Calculated properties

- tetragonal Ti8Pd3Ag in P4/mmm: DFT-r2SCAN real dielectric function ε_1(633 nm) -5.9, imaginary part of the dielectric constant at a wavelength of 633 nm 27
- monoclinic CuAuSi2 in P2/m: DFT-r2SCAN real dielectric function ε_1(633 nm) 4.5, imaginary part of the dielectric constant at a wavelength of 633 nm 15
- tetragonal CsCo2S2 in I4/mmm: DFT-r2SCAN real dielectric function ε_1(633 nm) 7.8, imaginary part of the dielectric constant at a wavelength of 633 nm 3.6
- orthorhombic Ag2Au8Al3 in Cmmm: DFT-r2SCAN real dielectric function ε_1(633 nm) -18, imaginary part of the dielectric constant at a wavelength of 633 nm 10